Computed values

Compound & Symmetry & Theory & Remark & Result \\
\hline
NaNbSe2 & P63/mmc & r2SCAN meta-GGA & - & mean electron effective mass 0.58 m_e \\
CaThV2O8 & I-4m2 & HSE06 hybrid DFT & - & calculated band gap 4.56 eV \\
VOsSb & F-43m & r2SCAN meta-GGA & - & net magnetic moment 0.00 μB/atom \\
BeInPO4 & Pna21 & r²SCAN+rVV10 & - & volume 12.5 Å³/atom \\
TlLuS2 & R-3m & HSE06 hybrid DFT & - & calculated least direct gap 3.25 eV \\
Pb2ThGe2O8 & R-3m & r²SCAN+rVV10 & without LO-TO splitting & highest zone-center phonon frequency 842 cm-1 \\
Mg5Rh6As6 & Im-3m & r2SCAN meta-GGA & - & net magnetic moment 0.00 μB/atom \\
ZnP4 & P41212 & r2SCAN meta-GGA & - & density-of-states mass of the electrons 2.86 mₑ; electron mass in the lightest direction 1.30 mₑ; electron mass in the heaviest direction 2.10 mₑ; electrons' distance to the next band at their edge 0.14 eV; density-of-states mass of the holes 4.03 mₑ; hole mass in the lightest direction 1.03 mₑ \\
Li2CuAl & P63/mmc & r²SCAN+rVV10 & - & net magnetic moment 0.00 μB/atom \\
LuTcMnAl & F-43m & DFT (PBE) & - & net magnetic moment 0.00 μB/atom \\
CuScTe2 & P3m1 & HSE06+D3 & - & calculated band gap 0.80 eV \\
Y3Ag5 & P-62m & r2SCAN meta-GGA & - & lowest plasma frequency of any direction 3.07 eV; highest plasma frequency of any direction 3.78 eV; root-mean-square Fermi velocity 3.83 10⁵ m/s; resistivity times mean free path 19.8 10⁻¹⁶ Ω m²; resistivity times mean free path, along the best axis 15.0 10⁻¹⁶ Ω m²; resistivity times mean free path, along the worst axis 23.6 10⁻¹⁶ Ω m² \\